{"formula": "In₄ZnHf₅", "sg": "P4/mmm", "xc": "r2SCAN meta-GGA", "average interband ε₂ between 800 and 2500 nm": 28}
{"formula": "AlGa₂Au₆", "sg": "P-62m", "xc": "r2SCAN meta-GGA", "average interband ε₂ between 800 and 2500 nm": 54}
{"formula": "Pd₂SrP", "sg": "Pnma", "xc": "r2SCAN meta-GGA", "average interband ε₂ between 800 and 2500 nm": 17}
{"formula": "Sc2TiAl9", "sg": "P4/mmm", "xc": "r2SCAN meta-GGA", "average interband ε₂ between 800 and 2500 nm": 25}
{"formula": "ordered CaAu₂Sn₀.₅Ge₁.₅", "sg": "P-4m2", "xc": "r2SCAN meta-GGA", "average interband ε₂ between 800 and 2500 nm": 30}
{"formula": "SnRh₅Y₂B₂", "sg": "P4/mbm", "xc": "r2SCAN meta-GGA", "average interband ε₂ between 800 and 2500 nm": 31}
{"formula": "SnPd₅", "sg": "Cmme", "xc": "r2SCAN meta-GGA", "average interband ε₂ between 800 and 2500 nm": 53}
{"formula": "AgSc₂YC", "sg": "P4/mmm", "xc": "r2SCAN meta-GGA", "average interband ε₂ between 800 and 2500 nm": 15}
{"formula": "WMoGe4", "sg": "P4/mmm", "xc": "r2SCAN meta-GGA", "average interband ε₂ between 800 and 2500 nm": 5.0}
{"formula": "ZnPd₂", "sg": "P2/m", "xc": "r2SCAN meta-GGA", "average interband ε₂ between 800 and 2500 nm": 37}
{"formula": "Al₃PtY₃Si₂", "sg": "P-62m", "xc": "r2SCAN meta-GGA", "average interband ε₂ between 800 and 2500 nm": 16}
{"formula": "MoPt", "sg": "Amm2", "xc": "r2SCAN meta-GGA", "average interband ε₂ between 800 and 2500 nm": 61}
{"formula": "Hf₅Sc₃P₈", "sg": "R-3m", "xc": "r2SCAN meta-GGA", "average interband ε₂ between 800 and 2500 nm": 9.2}
{"formula": "NaTl-type CdLi", "sg": "Fd-3m", "xc": "r2SCAN meta-GGA", "average interband ε₂ between 800 and 2500 nm": 19}
{"formula": "CaZrAu2Ga2", "sg": "P-6m2", "xc": "r2SCAN meta-GGA", "average interband ε₂ between 800 and 2500 nm": 15}
{"formula": "Mn4GaSiC2", "sg": "P-6m2", "xc": "r2SCAN meta-GGA", "average interband ε₂ between 800 and 2500 nm": 29}
{"formula": "Cr₂W₅V₅", "sg": "C2/m", "xc": "r2SCAN meta-GGA", "average interband ε₂ between 800 and 2500 nm": 45}
{"formula": "Co₂Si₃", "sg": "P-3m1", "xc": "r2SCAN meta-GGA", "average interband ε₂ between 800 and 2500 nm": 18}
{"formula": "Al₃CoTi₂", "sg": "P6₃/mmc", "xc": "r2SCAN meta-GGA", "average interband ε₂ between 800 and 2500 nm": 39}
{"formula": "PtBa₂Ge", "sg": "Amm2", "xc": "r2SCAN meta-GGA", "average interband ε₂ between 800 and 2500 nm": 16}
{"formula": "TiPd8In2", "sg": "C2/m", "xc": "r2SCAN meta-GGA", "average interband ε₂ between 800 and 2500 nm": 48}
{"formula": "Al₃AuCo₂", "sg": "P4/mmm", "xc": "r2SCAN meta-GGA", "average interband ε₂ between 800 and 2500 nm": 14}
{"formula": "GaCu₂CaGe", "sg": "Imm2", "xc": "r2SCAN meta-GGA", "average interband ε₂ between 800 and 2500 nm": 18}
{"formula": "ZnCuZr₂", "sg": "P4/mmm", "xc": "r2SCAN meta-GGA", "average interband ε₂ between 800 and 2500 nm": 32}
{"formula": "Zn₂Cu₂La₃Si₄", "sg": "Immm", "xc": "r2SCAN meta-GGA", "average interband ε₂ between 800 and 2500 nm": 24}
{"formula": "ZnIr₂B", "sg": "Cmcm", "xc": "r2SCAN meta-GGA", "average interband ε₂ between 800 and 2500 nm": 21}
{"formula": "CoBe2", "sg": "Cmcm", "xc": "r2SCAN meta-GGA", "average interband ε₂ between 800 and 2500 nm": 26}
{"formula": "UCo2Si2", "sg": "I4/mmm", "xc": "r2SCAN meta-GGA", "average interband ε₂ between 800 and 2500 nm": 24}
{"formula": "NiZn2Si2", "sg": "C2/m", "xc": "r2SCAN meta-GGA", "average interband ε₂ between 800 and 2500 nm": 25}
{"formula": "ScNiIr2B", "sg": "P4/mmm", "xc": "r2SCAN meta-GGA", "average interband ε₂ between 800 and 2500 nm": 29}
{"formula": "La₃CS₂", "sg": "C2/c", "xc": "r2SCAN meta-GGA", "average interband ε₂ between 800 and 2500 nm": 2.5}
{"formula": "La₄GeS₃", "sg": "R-3m", "xc": "r2SCAN+rVV10", "average interband ε₂ between 800 and 2500 nm": 18}